First-principles data

Q: What does r2SCAN give for Si on Zr's site next to Ta on Zr's site in monoclinic ZrO2 [P21/c] (charge -1, C1 symmetry, atom: the defect's Si, with 3 O as neighbours)?
A: The single-atom (Einstein) wavenumber (stiffest axis, with all other atoms held) is 448 cm-1, the single-atom (Einstein) wavenumber (middle axis, with all other atoms held) is 405 cm-1 and the single-atom (Einstein) wavenumber (softest axis, with all other atoms held) is 379 cm-1.

Task: estimate the r2SCAN result for the sulfur-hydrogen pair (S_N–Hᵢ) in BN [No. 216] (charge 0, C3v symmetry, atom: the defect's H, with 1 B as neighbours).
Answer: single-atom (Einstein) wavenumber (stiffest axis, with all other atoms held) 2857 cm-1, single-atom (Einstein) wavenumber (middle axis, with all other atoms held) 1865 cm-1 and single-atom (Einstein) wavenumber (softest axis, with all other atoms held) 1858 cm-1

Q: What does RPBE at r2SCAN's lattice give for the gold-lithium pair (Au_Si–Liᵢ) in Si (charge 0, C3v symmetry, atom: the defect's Li, with 9 Si and 1 Au as neighbours) (remark: the ground state's spin is unsure)?
A: The single-atom (Einstein) wavenumber (stiffest axis, with all other atoms held, 64-site cell, one k-point) is 435 cm-1.

Task: estimate the r2SCAN result for the aluminum-nitrogen pair (Al_Ge–N_O) in rutile GeO₂ [No. 136] (charge +4, C1 symmetry, atom: the defect's Al, with 4 O as neighbours) (remark: the defect has a further local mode, which wasn't calculated; further local modes may be missing).
Answer: single-atom (Einstein) wavenumber (stiffest axis, with all other atoms held) 657 cm-1, single-atom (Einstein) wavenumber (middle axis, with all other atoms held) 560 cm-1 and single-atom (Einstein) wavenumber (softest axis, with all other atoms held) 392 cm-1